Calculated properties

β-Si3N4 (P63/m), Sb substituting for Si, 1 in 18
functional: DFT (PBE)
total magnetic moment per cell: 1 Bohr magnetons
max. atomic spin moment m_s: 0.283 Bohr magnetons